DFT results

At the r2SCAN on HSE06 geometries level, N substituting for C paired with a C antisite on the Si site in 4H-CSi (4H polytype, charge 0, spin 1/2, on the hexagonal site of C and the quasi-cubic site of Si, about Cs symmetry, nucleus: C with 1 C at 1.57 Å and 3 Si at 1.91 to 1.93 Å, 1.57 Å from the atom with the most spin) (remark: in a test radical the isotropic part was over 25% off the all-electron value) shows an isotropic ¹³C hyperfine coupling a of -19.5 MHz and an axial ¹³C hyperfine coupling b (A∥ = a + 2b) of 1.18 MHz.